## H4GeNCl3 (space group R3)
DFT-LDA results
remark: doubtful: it includes the strain energy of another functional's geometry
formation energy: -0.88 eV/atom